Calculations on HfGe2N4 (space group I-42d) with MS-PBEl (remark: doubtful: the cell and its end members may not have kept one structure) yield a Hf3N4–Ge3N4 mixing energy (I-43d endmembers as reference) of 74.09 meV/atom. Calculations on Hf2GeN4 (space group I-42d) with DFT (r2SCAN) (remark: doubtful: the cell and its end members may not have kept one structure) yield a Hf3N4–Ge3N4 mixing energy (I-43d endmembers as reference) of 28.92 meV/atom.